First-principles data

Task: estimate the r²SCAN+rVV10 result for the (010) face of AsInKSbZn (space group Pnma).
Answer: surface energy 0.52 J/m²

Task: estimate the r²SCAN with the gap of HSE06, with independent particles result for ordered Cs₂MgCd₀.₅Zn₁.₅Te₄ (space group C2).
Answer: film's extinction coefficient k at 248 nm 1.65 and film's refractive index n at 248 nm 2.77